First-principles data

When an As dangling bond (backed by two Ga and one Al) with added H near the interface of Al2O3 on As-terminated GaAs(001) (1.0 Å into the GaAs from interface 2, the lower As-terminated (001) face of GaAs against Al2O3) is calculated with TASK (remark: one site in one model; shallow levels aren't counted; a lower structure may be missing), the stable charge state q for E_F anywhere in the GaAs band gap is 0.00 e.